Calculations on RbHO (space group Cmc2_1) with LDA yield a theoretical Eg of 3.41 eV.
With HISS, we obtain for BaCu2BP (space group I4mm) (constrained to the BaIr2BP lattice) a theoretical Eg of 0.00 eV.
Experiment gives Se (P3121) a band gap of 1.8 eV (grey (trigonal)). Calculations on trigonal Se (space group P3121) with r2SCAN+rVV10 yield a theoretical Eg of 1.06 eV.
With HSE06, we obtain for Pb3GeSn2 (space group P3m1) a theoretical Eg of 0.00 eV.